| Compound | Space group | Functional | Calculated electronic band gap [eV] | measured |
|---|---|---|---|---|
| B6Sb | R-3m | HSE06 hybrid DFT | 2.92 | - |
| K3NaPa2Se6 | C2/m | r²SCAN+rVV10 | 0.72 | - |
| C16H16CuO4 | P-1 | HSE06 hybrid DFT | 3.44 | - |
| MoOCl2 | Cm | HSE06 hybrid DFT | 0.00 | - |
| CsRb2Br3 | Immm | r²SCAN+rVV10 | 4.83 | - |
| KCaVCl6 | P-31c | HSE06 hybrid DFT | 3.02 | - |
| AlCr2Te4 | Fd-3m | r²SCAN+rVV10 | 0.00 | - |
| U2O2IBr | P4mm | HSE06 hybrid DFT | 1.90 | - |
| BaIrO3 | C2/c | HSE06 hybrid DFT | 0.21 | BaIrO3 (9R, C2/m): optical gap 0.15 eV (single crystal, approximate, gap opening below the 180 K magnetic transition) |
| NaPd4As3 | Imm2 | r2SCAN meta-GGA | 0.00 | - |
| SrPb2NpO8 | Cmmm | r2SCAN meta-GGA | 0.91 | - |
| TlSn2VCl8 | P-1 | HSE06 hybrid DFT | 2.38 | - |
| NH4MnF3 | Pnma | HSE06 hybrid DFT | 5.37 | - |
| Rb2LiIrF6 | Fm-3m | HSE06 hybrid DFT | 4.52 | - |
| NiRhP | P4/nmm | HSE06 hybrid DFT | 0.00 | - |
| KScGeCl6 | P-31c | HSE06 hybrid DFT | 4.39 | - |